DFT results

formula & space group & theory & cell volume per atom [Å3/atom] \\
\hline
N$_{2}$Sb$_{3}$Sr$_{9}$ & #164 & r2SCAN+rVV10 & 30.3 \\
Ba2ZnSbAs & P21/m & r2SCAN+rVV10 & 34.5 \\
Ga$_{2}$MnZr$_{8}$ & #71 & DFT-r2SCAN & 20.4 \\
Cl$_{5}$RbTl$_{2}$Zn & #140 & r2SCAN+rVV10 & 27.7 \\
Ca$_{3}$MgO$_{4}$ & #123 & DFT-r2SCAN & 12.8 \\
AgF$_{8}$Li$_{2}$Tc & #65 & DFT-r2SCAN & 12.1 \\
Tl3Cr2PuSe6 & C2/m & r2SCAN+rVV10 & 25.1 \\
Fe$_{11}$LaV & #44 & DFT-r2SCAN & 13.8 \\
Mg$_{4}$NiRh & #97 & DFT-r2SCAN & 17.6 \\
Nb5RuPt4 & P4/mmm & DFT-r2SCAN & 16.1 \\
AcGa$_{2}$Ni & #65 & DFT-r2SCAN & 21.1 \\
AgNaSe$_{3}$U & #63 & r2SCAN+rVV10 & 25.2 \\
N$_{4}$Sr$_{4}$Ti & #2 & DFT-r2SCAN & 18.4 \\
AgLa$_{4}$Ru$_{2}$ & #9 & DFT-r2SCAN & 27.5 \\
Bi$_{3}$Sb$_{3}$Y$_{10}$ & #189 & r2SCAN+rVV10 & 28.0 \\
CdF$_{4}$Ni & #65 & r2SCAN+U & 13.1 \\